1. Hf2Pd2InSb (hafnium palladium indium antimonide) (space group I-42d, #122), (001) surface plane, Hf2InSb termination above 2 Pd, from the bulk band edges: r²SCAN electron affinity χ 3.8 eV